First-principles data

tantalum nitride in P-6m2, P(i) migration, at rest P takes a site of N and pushes that atom out, in the fastest direction, within the (001) plane, under 1 bar each of PH3 and H2, as if the solution stayed dilute and no compound formed
functional: r2SCAN + harmonic transition-state theory
remark: not checked against measurements; the small cell strains the interstitial, raising its energy; the small cell strains the saddle, raising its energy; a lower path may have been missed
log10 permeability in atoms/(m·s) at 100 °C: -126.4
log10 permeability in atoms/(m·s) at 400 °C: -59.7
log10 permeability in atoms/(m·s) at 800 °C: -28.7

iridium monosilicide in Pnma, Br(i) migration, at rest Br takes a site of Si and pushes that atom out, in the fastest direction, along [010], under 1 bar each of HBr and H2, as if the solution stayed dilute and no compound formed
functional: r2SCAN+rVV10 + harmonic transition-state theory on rescaled r2SCAN geometries and vibrations
remark: not checked against measurements; the lowest interstitial has a host atom off its site, which may take a high barrier to reach; the small cell strains the interstitial, raising its energy; the small cell strains the saddle, raising its energy
log10 permeability in atoms/(m·s) at 100 °C: -89.0
log10 permeability in atoms/(m·s) at 400 °C: -41.8
log10 permeability in atoms/(m·s) at 800 °C: -19.8